Q: What does PBEsol on HSE06 geometries give for a nearest-neighbor Ga_Ti–Ga_Ti pair in rutile (titania) (charge -1, spin 1/2, about C2 symmetry, nucleus: Ti with 6 O at 1.92 to 2.01 Å, 4.53 Å from the atom with the most spin, mean of 2 alike) (remark: this charge is never the stable one)?
A: The ⁴⁷Ti isotropic hyperfine coupling constant is -0.08 MHz, the axial component of the ⁴⁷Ti hyperfine tensor, (A∥ − a_iso)/2 is -0.09 MHz, the CQ(⁴⁷Ti) is -18.5 MHz and the site spin magnetisation (Voronoi-cell integration) is -0.001 electrons.